Calculated properties

trigonal Ga₂LaYZn₂ (#164), on the lattice of SrYZn2Ga2 by DFT (r2SCAN) → density of states within about 0.2 eV of the Fermi level 0.443 states/eV per atom
Mn2CdGa (P4/mmm) by DFT (LDA) → density of states within about 0.2 eV of the Fermi level 0.552 states/eV per atom, mean Fermi velocity 3.481 10⁵ m/s, spin polarisation near the Fermi level -35.96 %, largest spin moment on one atom 2.522 μB, magnetocrystalline anisotropy (positive for an easy axis) 0.238 meV/atom, magnetocrystalline anisotropy per volume (positive for an easy axis) 2.771 MJ/m³
hexagonal AlCaGe (#187), on the lattice of BaAlGe by DFT-PBEsol → density of states within about 0.2 eV of the Fermi level 0.456 states/eV per atom, mean Fermi velocity 6.193 10⁵ m/s
tetragonal ErIrSi₃ (#107), -0.8% uniaxial strain along [001] by MGGAC → density of states within about 0.2 eV of the Fermi level 1.095 states/eV per atom, spin polarisation near the Fermi level -79.44 %, largest spin moment on one atom 2.631 μB
tetragonal CuLa₃ (#123) by DFT-PBEsol → density of states within about 0.2 eV of the Fermi level 1.282 states/eV per atom, mean Fermi velocity 3.245 10⁵ m/s, energy relative to the Pnma structure -0.38 meV/atom
tetragonal In₂PSb (#115), at 1.5 GPa by vdW-DF3-opt2 (remark: doubtful) → density of states within about 0.2 eV of the Fermi level 0.401 states/eV per atom
hexagonal NbSe₄Te₂V₂ (#187) by DFT (LDA) (remark: doubtful: the smearing may have much effect on the result) → density of states within about 0.2 eV of the Fermi level 1.118 states/eV per atom, spin polarisation near the Fermi level -13.19 %, largest spin moment on one atom 0.458 μB
hexagonal IrSb₂Zr₆ (#189) by vdW-DF-cx → density of states within about 0.2 eV of the Fermi level 0.802 states/eV per atom
trigonal AgAl₄Cu₂Ir (#156), +1.6% uniaxial strain along [0001] by LDA (VWN) → density of states within about 0.2 eV of the Fermi level 0.236 states/eV per atom
rhombohedral Lu₂SeSi (#166) by HISS → density of states within about 0.2 eV of the Fermi level 0.103 states/eV per atom, shear modulus (Hill average) 52.19 GPa, Young's modulus (Hill average) 126.0 GPa, elastic constant C11 135.0 GPa, elastic constant C12 36.68 GPa, elastic constant C13 41.32 GPa
monoclinic Au₂MoPd₆ (#12) by DFT-PBEsol → density of states within about 0.2 eV of the Fermi level 0.972 states/eV per atom
HfZr2CoNi2Al3 (Amm2), -2% biaxial strain in the (001) plane by hybrid DFT (HSE06) → density of states within about 0.2 eV of the Fermi level 0.429 states/eV per atom, energy relative to the unstrained cell 7.777 meV/atom, mean in-plane stress, positive in tension -4.880 GPa